InMe3 adsorbed on fluorinated wurtzite ZnO(0001), with 5.6 bridging F per nm², adsorbed as the whole molecule, 0.92 per square nanometre
functional: r²SCAN+rVV10
remark: the slab has an unscreened polarization field; at best metastable, as a reacted form is lower in r2SCAN+rVV10; a bond of the surface opens
shortest bond from adsorbate In to surface Zn: 2.91 Å
shortest bond from adsorbate In to surface F: 2.18 Å
shortest bond from adsorbate C to surface Zn: 2.11 Å
largest change in d(In–C) from the free to the adsorbed molecule: 0.256 Å
largest change in d(C–H) from the free to the adsorbed molecule: 0.013 Å